At the r2SCAN+rVV10 level, the band of the symmetric Ge-O stretch of OH bonded to Ge (one mode per cell) at the reacting site before the step Ge-O-H* + HfCl4 → Ge-O-HfCl3* + HCl (earlier: GeCl4 binds at O-H and loses Cl as HCl, then H2O replaces the grafted group's Cl with OH, releasing HCl (three times)) on low-cristobalite SiO2(101) (single-silanol coverage: 4.9 nm⁻²) (computational cell 1.6 nm² in area) shows a d_avg of the bonds involved in the stretching mode of 1.766 Å and a longitudinal interatomic force constant (Cartesian IFC) of the bond of 21.7 eV/Å².